Computed values

| Compound | Theory | Remark | Result |
|---|---|---|---|
| melt-quenched amorphous Hf-Ba-O (cation ratio Hf:Ba = 61:39) | r2SCAN+rVV10 | a learned potential made the glass | average Z*(Ba) 2.77 e; average Z*(Hf) 4.53 e; average Z*(O) -2.39 e |
| melt-quenched amorphous Al-Y-Hf-O (cation ratio Al:Y:Hf = 42:33:25) | r2SCAN+rVV10 | a learned potential made the glass | average Z*(Al) 2.81 e; average Z*(Hf) 4.63 e; average Z*(O) -2.20 e; average Z*(Y) 3.74 e |
| melt-quenched amorphous Nb-doped HfO2 (5 cation % Nb) | r2SCAN+rVV10 | a learned potential made the glass | average Z*(Hf) 5.08 e; average Z*(Nb) 5.62 e; average Z*(O) -2.52 e |
| melt-quenched amorphous Si18.6Al10.2Mg10.2Sr5.3O31.2N24.5 | r2SCAN+rVV10 | a learned potential made the glass | average Z*(Al) 2.63 e; average Z*(Mg) 2.03 e; average Z*(N) -2.26 e; average Z*(O) -1.94 e; average Z*(Si) 2.97 e; average Z*(Sr) 2.49 e |
| melt-quenched amorphous (Hf0.78Si0.22)O2 | r2SCAN+rVV10 | a learned potential made the glass | average Z*(Hf) 4.85 e; average Z*(O) -2.29 e; average Z*(Si) 3.57 e |
| melt-quenched amorphous B-Na-P-O (cation ratio B:Na:P = 68:17:15) | r2SCAN+rVV10 | a learned potential made the glass | average Z*(B) 2.32 e; average Z*(Na) 1.10 e; average Z*(O) -1.54 e; average Z*(P) 3.36 e |
| amorphous Ge41As20Te39 | r2SCAN+rVV10 | a learned potential made the glass | average Z*(As) -0.38 e; average Z*(Ge) 1.77 e; average Z*(Te) -1.66 e |
| amorphous Ge38As7Se55 | r2SCAN+rVV10 | a learned potential made the glass | average Z*(As) 0.45 e; average Z*(Ge) 2.22 e; average Z*(Se) -1.56 e |
| amorphous Si79Al11Zn10 oxide | r2SCAN+rVV10 | a learned potential made the glass; the cells have voids | average Z*(Al) 2.61 e; average Z*(O) -1.62 e; average Z*(Si) 3.17 e; average Z*(Zn) 1.95 e |
| melt-quenched amorphous Ta-Al-Hf-O (cation ratio Ta:Al:Hf = 36:35:29) | r2SCAN+rVV10 | a learned potential made the glass | average Z*(Al) 3.11 e; average Z*(Hf) 4.96 e; average Z*(O) -2.25 e; average Z*(Ta) 5.49 e |
| melt-quenched amorphous Bi-W-O (cation ratio Bi:W = 67:33) | r2SCAN+rVV10 | a learned potential made the glass; the cells have voids | average Z*(Bi) 4.23 e; average Z*(O) -2.29 e; average Z*(W) 5.21 e |
| melt-quenched amorphous Si-B-O (cation ratio Si:B = 64:36) | r2SCAN+rVV10 | a learned potential made the glass | average Z*(B) 2.23 e; average Z*(O) -1.56 e; average Z*(Si) 3.20 e |
| melt-quenched amorphous Hf-Si-Bi-O (cation ratio Hf:Si:Bi = 67:18:15) | r2SCAN+rVV10 | a learned potential made the glass | average Z*(Bi) 4.07 e; average Z*(Hf) 4.91 e; average Z*(O) -2.36 e; average Z*(Si) 3.51 e |
| melt-quenched amorphous Hf-Al-O (cation ratio Hf:Al = 65:35) | r2SCAN+rVV10 | a learned potential made the glass | average Z*(Al) 2.98 e; average Z*(Hf) 4.86 e; average Z*(O) -2.31 e |
| melt-quenched amorphous Al25.9B8.5Zr6.1O51.2N8.3 | r2SCAN+rVV10 | a learned potential made the glass | average Z*(Al) 2.84 e; average Z*(B) 2.13 e; average Z*(N) -2.22 e; average Z*(O) -1.96 e; average Z*(Zr) 4.56 e |
| melt-quenched amorphous Zn-Sn-Ga-O (cation ratio Zn:Sn:Ga = 48:35:17) | r2SCAN+rVV10 | a learned potential made the glass | average Z*(Ga) 2.94 e; average Z*(O) -2.04 e; average Z*(Sn) 3.94 e; average Z*(Zn) 2.17 e |